{"formula": "Si4Ge3C", "sg": "R3m", "case": "Co substituting for Si (site 2 of 2), under +3% of biaxial strain in the (111) plane, 1 in 16", "xc": "PBEsol", "energy of substitution [eV]": 0.5}
{"formula": "niobium tungsten molybdenum selenide (NbWMo2Se8)", "sg": "P-6m2", "case": "neutral W on the Se site (W_Se) (site 4 of 4), supercell size: 36 atoms, reference: pure elements", "xc": "rev-vdW-DF2", "formation enthalpy [eV]": 5.3}